Formula  Space group  Case  Theory  Remark  Result
Hf-Mo-Pd compound Hf4MoPd3  No. 123  (1 1 0) surface plane, film thickness 11.5 Å  r2SCAN+SOC  -  calculated VBM–CBM gap 0.00 eV
Zr3MoZn2  Cmmm  -  r²SCAN  -  crystal density 7.473 g/cm^3; average nearest-neighbor distance 2.847 Å; lattice constant a 4.694 Å; lattice parameter b 13.88 Å; c lattice constant 3.414 Å; average bond length from Zr to its 14 closest atoms 3.080 Å
LiMgCl2Br  P21/m  (100) surface, 12.5 Å film  HISS+SOC  -  calculated VBM–CBM gap 6.43 eV
Ti5C3P2  No. 166  -  r2SCAN-L  -  DOS within ~0.4 eV of E_F 0.414 states/eV per atom
Ti-Fe-Ni compound Ti4FeNi  -  (110) surface slab, film thickness ~8 Å  vdW-DF3-opt2  -  work function 4.29 eV
Rh-Sn compound Rh5Sn  No. 65  neutral Rh vacancy (VRh) (site 3 of 3), Rh-rich environment, 36 atoms per supercell  DFT-LDA  doubtful: it includes the strain energy of another functional's geometry  E_form 2.03 eV
Au-Cu compound Au3Cu  No. 221  Y at the Au position (YAu), 1-in-24 replacement  HSE  -  DOS within ~0.4 eV of E_F 0.265 states/eV per atom
Mn-Cu-Au-Ga compound Mn12Cu11AuGa12  No. 189  -  GGA-PBEsol  -  DOS within ~0.4 eV of E_F 0.579 states/eV per atom; electron spin polarization in an energy window around E_F -31.54 %; largest atomic spin magnetic moment 2.990 μB
Cr-Au-In compound CrAu12In3  No. 123  neutral Au vacancy (VAu) (site 4 of 5), simulation box of 32 atoms  r²SCAN  -  DOS within ~0.4 eV of E_F 0.351 states/eV per atom; electron spin polarization in an energy window around E_F 2.26 %; net spin magnetic moment per cell 8.999 μB; largest atomic spin magnetic moment 4.032 μB
TaS2H  R3m  -  rev-vdW-DF2  -  m_e* 0.66 m_0
Ba2IrCuS5O  Cm  -  DFT-LDA  doubtful: it includes the strain energy of another functional's geometry  alloy formation enthalpy from the I4/m parent compounds Ba2IrCuO6 and Ba2IrCuS6 47.05 meV atom⁻¹
La2SeF2Cl2  No. 166  free-standing 2D crystal, 2-layer  PET-MAD-S 1.6+D3(BJ) (machine-learned potential)  -  cleaving energy 0.30 J m⁻²
L21 TaCo2Al  -  Pd at the Al position (PdAl), 1-in-8 replacement  r²SCAN  -  lattice constant a 5.918 Å; average distance from the impurity site to the 8 nearest atoms 2.648 Å; ΔV_atom/V_atom -0.175 %
V-Ru-Ni compound V3Ru4Ni  No. 139  (1 0 0) surface plane, film thickness 10.5 Å  r²SCAN  -  work function 4.82 eV
nevskite (BiSe)  -  Si at the Bi position (SiBi) (site 2 of 3), 5.56% Si doping  r2SCAN+rVV10  doubtful: the moment doesn't fit the electron count, so bands are partly filled on this k-mesh  net spin magnetic moment per cell 0.556 μB; largest atomic spin magnetic moment 0.067 μB
Mg-Sc-Zn compound MgScZn3  No. 63  -  MACE-MPA-0 (machine-learned potential)  -  bulk elastic modulus 62 GPa
MgZn6Se5Te2  No. 160  neutral Te vacancy (VTe) (next to 4 Zn), simulation box of 42 atoms  r2SCAN0  -  calculated largest energy gap near the Fermi level 2.069 eV; calculated energy gap between occupied and unoccupied states 2.069 eV
Co4Pd2Ni  R3m  -  GGA-PBEsol  -  lattice constant a 2.570 Å; c lattice constant 43.37 Å
hafnium vanadium nitride (Hf2VN3)  No. 164  -  r²SCAN  doubtful  volume 10.7 Å^3/atom
AuTeSe  P2/c  neutral Au vacancy (4-fold site), 24-atom cell, from the pure elements  r2SCAN+SOC  doubtful: it includes the strain energy of another functional's geometry  E_form 1.05 eV
cubic CaSiO3 perovskite  Pm-3m  Mg substituting for Si, 1 in 8  SCAN+rVV10  -  calculated largest energy gap near the Fermi level 5.512 eV
titanium ruthenium iron germanide (TiRuFeGe)  No. 216  (1 1 0) surface plane, film thickness 4.2 Å  DFT-LDA  doubtful  work function 4.50 eV
2H β-CuCNS  -  Nb at the Cu position (NbCu), 1-in-8 replacement  HSE  -  ΔE_sub 2.71 eV
Nb-Cu-Al compound NbCuAl2  No. 123  Pd at the Cu position (PdCu), 1-in-8 replacement  r²SCAN  -  ΔE_sub -0.73 eV
Ba2MoCrO6  Fm-3m  Al substituting for Mo, 1 in 4  GAM  -  DOS within ~0.4 eV of E_F 0.167 states/eV per atom; electron spin polarization in an energy window around E_F -16.74 %; net spin magnetic moment per cell 11.34 μB; largest atomic spin magnetic moment 2.810 μB
cesium rubidium silver phosphide (CsRb2Ag3P2)  No. 166  -  HSE  -  volume 30.1 Å^3/atom
Mg-La-Y-Ag compound MgLaYAg  No. 99  (1 1 0) surface plane, film thickness 7.9 Å  HSE  -  DOS within ~0.2 eV of E_F 0.752 states/eV per atom
tantalum tungsten oxide (Ta2W2O11)  No. 166  free-standing 2D crystal, 2-layer  r2SCAN+D3(BJ)  -  valence band maximum below the vacuum level 9.29 eV
Ta-W compound Ta10W  No. 12  (0 0 1) surface plane, film thickness 18.5 Å  GGA-PBEsol  -  work function 3.98 eV
ruthenium oxide (Ru2O5)  No. 15  C at the O position (CO) (site 3 of 3), 1-in-20 replacement  MACE-MPA-0 (machine-learned potential)  -  ΔE_sub 3.15 eV
Ca4MoW2SeO16  No. 3  -  r²SCAN  -  average bond length from Mo to its 4 closest atoms 1.781 Å; average bond length from Se to its 4 closest atoms 1.662 Å
Nb-Pd compound Nb2Pd3  No. 69  -  PBEsol+DMFT  -  calculated VBM–CBM gap 0.00 eV